Computed values

We ran r²SCAN on tetragonal NiZnAl4 (space group I4/mcm) (along: 0 0 1) and found that its ideal tensile strength along the c axis is 8.36 GPa and its critical strain at the ideal tensile strength is 11 %.
We ran r²SCAN on orthorhombic FePt5 (space group Cmmm) and found that its net spin moment is 0.87 μB/atom.